Calculated properties

When a pair made of oxygen-site chlorine and an oxygen vacancy (ClO–VO) in sapphire (aluminum(III) oxide) (charge 0, spin 1/2, about C1 symmetry, nucleus: Al with 5 O at 1.82 to 2.06 Å, 2.56 Å from the atom with the most spin) is calculated with PBEsol on HSE06 geometries (remark: the isotropic part lacks core polarization), the isotropic component of the aluminum-27 hyperfine interaction is 448 MHz and the ²⁷Al anisotropic hyperfine constant b (A∥ = a + 2b) is 19.9 MHz.
When a pair made of a nitrogen vacancy and interstitial hydrogen (V_{N}–H_{i}) in aluminium nitride (AlN) (charge +1, spin 1/2, about C1 symmetry, nucleus: Al with 1 H at 1.76 Å and 3 N at 1.84 to 1.88 Å, 3.37 Å from the atom with the most spin) is calculated with PBEsol on HSE06 geometries (remark: this charge is never the stable one; the isotropic part lacks core polarization), the isotropic component of the aluminum-27 hyperfine interaction is 23.4 MHz and the ²⁷Al anisotropic hyperfine constant b (A∥ = a + 2b) is 2.43 MHz.